Calculated properties

crystal; space group; theory; result
FeIn2O4; I41/amd; HSE06; magnitude of the largest Fe magnetic moment within atomic spheres 3.42 μB
La2Cu3SnGe4; P-4m2; r2SCAN; average volume per atom 19.7 Å3/atom